First-principles data

* Si–N bond hydrolysis of the Si₃N₄ cluster model Si(NHSiH3)2F–NHSiH3 in water, assisted by CH₃COOH, explicit solvation by 3 further H2O, 1 mol dm⁻³ etchant, by an associative mechanism: ωB97M-V/SMD//B3LYP-D4 (remark: this method missed its lab check) complexation free energy at 25 °C (reactant complex minus separated reactants) 21.6 kJ mol⁻¹, first transition-state free energy referenced to the reactants at infinite separation (silicon–oxygen bond formation, 25 °C) 40.5 kJ mol⁻¹, Gibbs energy change from the separated reactants to the first intermediate (adduct) at 25 °C 35.7 kJ mol⁻¹, G(TS2) − G(separated reactants) for H transfer at 25 °C 40.9 kJ mol⁻¹, relative free energy at 25 °C of the adduct formed as the second intermediate, with the sum of the isolated reactants set to zero 29.7 kJ mol⁻¹, Gibbs energy ΔG at 25 °C of the third intermediate (an adduct) referenced to infinitely separated reactants 10.3 kJ mol⁻¹
* a-Al2O3-coated a-InGaZnO4, O atom (bonded to 1 H at 0.96 Å, 1 Zn at 2.01 Å and 2 In at 2.21 to 2.46 Å; bonded to the added H; 2.0 Å into the amorphous InGaZnO4 from the interface) at an O vacancy with added H (charge +3; 1.6 Å into the amorphous InGaZnO4 from the interface) in a stack: HSE06 ΔSCF (remark: atoms' shifts narrowly missed their lab check; one small model of the interface; includes a wider rearrangement of the stack; an unsure alignment; atoms move off their sites; the passivant doesn't stay bonded at the defect) oxygen 1s binding energy minus its average over the interior of the amorphous InGaZnO4 lacking the defect 2.96 eV
* interstitial H near the interface of GeO2 on Ge(111), 1.5 Å into the amorphous GeO2 from interface 1, bonded to 1 O at charge +1, bonded to 1 O at charge -1: HSE06 (remark: one site in one model; the H stays a proton, with its electrons on the stack's own atoms; this method missed its lab check) E(+1/0) − EV, with EV of Ge 0.54 eV, depth of the (+1/0) transition level below the Ge conduction band edge 0.12 eV, +1/0 trap level above the valence band edge of amorphous GeO2 3.88 eV, energy from the +1/0 transition level up to the amorphous GeO2 CBM 1.30 eV, E(0/-1) − EV, with EV of Ge 0.61 eV, depth of the (0/-1) transition level below the Ge conduction band edge 0.05 eV
* hydroxylated wurtzite ZnO(0001), with 5.6 bridging OH per nm², ordered monolayer of the aminosilane C8H21NSi (O-H* + R-SiMe2(NMe2) → O-SiMe2R* + HNMe2, R = butyl), surface density 2.77 molecules per nm², 1 in each cell: r2SCAN+rVV10 on rev-vdW-DF2 geometries (remark: this kind of calculation missed its lab check; the polar slab has an unscreened field; such changes were mostly too negative) WF shift vs. uncoated substrate (flat-band vacuum-level step) 0.84 eV